Computed values

| compound | space group | theory | reflectance at 450 nm [%] | reflectance at 550 nm [%] | reflectance at 633 nm [%] | reflectance at 650 nm [%] |
|---|---|---|---|---|---|---|
| MoMnB3 | Cmcm, #63 | r²SCAN | 58 | 57 | 59 | 61 |
| YAuGeTe3 | Cmcm, #63 | r2SCAN+rVV10 | 49 | 46 | 47 | 47 |